## Mg2Bi in P4/nmm
r2SCAN+rVV10 results
worst-axis ρ0λ: 20.7 ×10⁻¹⁶ Ω m²

## rhombohedral Ag₂Pt₁₅La₂ in R3̄m
r²SCAN results
shortest Ag–Ag bond length: 2.65 Å
shortest Pt–Pt bond length: 2.67 Å
distance between the nearest lanthanum and platinum atoms: 3.21 Å